Simulation summary

## HfTi2SiC4 (P3m1)
DFT (PBEsol) results
remark: without LO-TO splitting
highest zone-center phonon frequency: 810 cm⁻¹